At the LAK level, InSc2AlO6 [R3, no. 146] (+1.5% (0001) biaxial strain) (remark: doubtful: it includes the strain energy of another functional's geometry) shows an E_strain of -10.72 meV per atom.
According to PET-MAD-S 1.6 (machine-learned potential), HgTe [P3221] (+2.25% biaxial strain in the (0001) plane, other dimensions held) has an E_strain of 2.593 meV per atom and a half-trace of the in-plane stress tensor (compression negative) of 0.505 GPa.
According to SevenNet-0 (machine-learned potential), Ru9Rh [P-6m2, no. 187] ((0001) in-plane biaxial strain of -3%, no out-of-plane cell relaxation) has an E_strain of 48.42 meV per atom and a half-trace of the in-plane stress tensor (compression negative) of -20.30 GPa.
According to MACE-MPA-0 (machine-learned potential), ScAlO3 [C2/m] (-0.8% biaxial strain in the (001) plane) has an E_strain of 1.581 meV per atom and a half-trace of the in-plane stress tensor (compression negative) of -2.760 GPa.
According to PET-OMat-S (machine-learned potential), an atomically thin sheet of Bi2Te2S (uniaxial Δa/a0 = +2.4%, with a the shortest lattice vector) has an E_strain of 3.097 meV per atom and a σ2D (uniaxial, tensile positive) of 1.252 N/m.
At the DFT-PBEsol level, K2Zn6O7 [P4_2/mnm, no. 136] ((001) in-plane biaxial strain of -2.4%, no out-of-plane cell relaxation) shows an E_strain of 11.33 meV per atom and a half-trace of the in-plane stress tensor (compression negative) of -5.793 GPa.
At the rigid-ion Morse (force field) level, Ba3Ti2SnO9 [Pmm2, no. 25] (+4.5% strain applied along the [010] axis) (remark: doubtful) shows an E_strain of 12.03 meV per atom and a stress along the uniaxial loading direction (positive for tension) of 6.169 GPa.
According to PET-OMat-S (machine-learned potential), CsRbFe4As4 [Cmmm, no. 65] ((100) in-plane biaxial strain of -3.6%, no out-of-plane cell relaxation) has an E_strain of 17.09 meV per atom and a half-trace of the in-plane stress tensor (compression negative) of -3.934 GPa.
According to CHGNet 0.3.0 (machine-learned potential), C11b Cr2Al [I4/mmm, no. 139] (+2% strain applied along the [110] axis) has an E_strain of 1.979 meV per atom and a stress along the uniaxial loading direction (positive for tension) of 2.587 GPa.
At the DFT-r2SCAN level, CdHgSe2 [R3m, no. 160] ((0001) in-plane biaxial strain of -3%, no out-of-plane cell relaxation) shows an E_strain of 21.26 meV per atom and a half-trace of the in-plane stress tensor (compression negative) of -3.969 GPa.
According to PET-OMat-S (machine-learned potential), Ti2PtNiSi4 [Pm] (-0.5% biaxial strain in the (001) plane) has an E_strain of 0.486 meV per atom and a half-trace of the in-plane stress tensor (compression negative) of -1.012 GPa.
At the DFT-PBEsol level, iron digermanide [Fmmm, no. 69] ((110) in-plane biaxial strain of +2%, no out-of-plane cell relaxation) (remark: doubtful) shows an E_strain of 11.75 meV per atom.